Simulation summary

When SrSiN2 (space group P21/c) is calculated with DFT (r2SCAN), the E_f is -1.4 eV per atom.
When CsNdS2 (space group P63/mmc) is calculated with the study of doping limits (r²SCAN, against HSE06's band edges), the n-type Fermi-level pinning position below the conduction band edge is -0.97 eV and the E_pin(p-type) − E_VBM is 0.10 eV.